CsRbGeTe₂Se (#12) was studied in r2SCAN+rVV10, where its mean atomic volume equals 40.3 Å³ per atom.

Pd₃PtGe₂ (#72) was studied in DFT-r2SCAN, where its ε1 at 633 nm equals -6.8 and its ε2 at 633 nm equals 25.

NaFe₂I₈ (#12) was studied in r2SCAN+U+rVV10, where its electric field gradient Vzz at Na equals 0.34 ×10²¹ V/m², its η of the EFG at Na equals 0.70, its magnitude of CQ(Na) equals 0.843 MHz, its maximum sodium nuclear quadrupole resonance (NQR) frequency equals 0.455 MHz, its electric field gradient Vzz at Fe equals -1.59 ×10²¹ V/m² and its η of the EFG at Fe equals 0.05.

Within DFT-r2SCAN, Pd6Al5 (Immm) is found to have a 450 nm reflectance of 39 %, a 550 nm reflectance of 59 %, a 633 nm reflectance of 71 % and a 650 nm reflectance of 73 %.

CsBr2F (P4/mmm) was studied in r2SCAN+rVV10, where its density of states effective mass for electrons equals 1.0 mₑ, its effective density of states in the conduction band at 300 K equals 2.5e+19 cm⁻³, its energy distance from the lowest conduction band to the next equals 3.42 eV, its hole effective mass equals 2.0 mₑ, its hole DOS effective mass equals 4.6 mₑ and its valence band effective density of states Nv at 300 K equals 2.5e+20 cm⁻³.

Within DFT-r2SCAN, the 119Sn Mössbauer spectrum of Mg3AuSn (Pmma) is found to have a Sn Mössbauer shift δ (w.r.t. CaSnO₃ or SnO₂) of 2.34 mm/s, an electric quadrupole splitting at the tin nucleus of -0.90 mm/s, an electric field gradient Vzz at Sn of 10.8 ×10²¹ V/m² and a η of the EFG at Sn of 0.06.

BaAg6Si2 (P4/mmm) was studied in DFT-r2SCAN, where its Bader partial charge averaged over Ba sites equals 1.27 e, its Bader partial charge averaged over Ag sites equals -0.12 e and its Bader partial charge averaged over Si sites equals -0.28 e.

Within r2SCAN+U, Sr₂Ni(BO₃)₂ (#12) is found to have a me* of 17.00 mₑ.

C₁₄H₁₅NO₂ (#2) was studied in r2SCAN+rVV10, where its E above hull equals 195 meV per atom, its cohesive energy equals 4.93 eV/atom and its theoretical density equals 1.42 g/cc.

Within DFT-r2SCAN, CaGa2Sn (P4/mmm) is found to have a bulk modulus K of 50 GPa.

Ba2Zn6In (P-3m1) was studied in DFT-r2SCAN, where its abs. cross section per particle volume (small sphere in water, 400–700 nm) equals 17 μm²/μm³ and its abs. cross section per particle volume (small sphere in water, 700–1350 nm) equals 4.2 μm²/μm³.

Within r2SCAN+U, RbRa₂Ni₂F₉ (#160) is found to have a density of states effective mass for electrons of 13 mₑ, an effective density of states in the conduction band at 300 K of 1.2e+21 cm⁻³, an energy distance to the next-lowest conduction band with the same spin orientation of 0.05 eV, an energy offset to the CBM of the other spin channel of 0.03 eV, a hole DOS effective mass of 33 mₑ and a valence band effective density of states Nv at 300 K of 4.8e+21 cm⁻³.

MnPd₂Zn (#139) was studied in DFT-r2SCAN, where its interband contribution to ε2 at 3 eV equals 12 and its interband contribution to ε2 at 5 eV equals 6.2.

Fr₅AgPoO₂ (#123) was studied in r2SCAN+rVV10, where its in-plane (ab) hole effective mass equals 1.2 mₑ and its c-axis hole effective mass equals 47 mₑ.

Li4GeV2SiO10 (P-4m2) was studied in r2SCAN+U, where its magnitude of CQ(Ge) equals 1.98 MHz, its maximum germanium nuclear quadrupole resonance (NQR) frequency equals 0.331 MHz, its electric field gradient Vzz at V equals 11.2 ×10²¹ V/m², its η of the EFG at V equals 0.18, its magnitude of CQ(V) equals 14.1 MHz and its maximum vanadium nuclear quadrupole resonance (NQR) frequency equals 3.01 MHz.

Within DFT-r2SCAN, YPdPtIn (#186) is found to have a single-crystal elastic constant C11 of 181 GPa, a single-crystal elastic constant C12 of 112 GPa, a single-crystal elastic constant C13 of 88.7 GPa, a single-crystal elastic constant C33 of 161 GPa and a single-crystal elastic constant C44 of 38.8 GPa.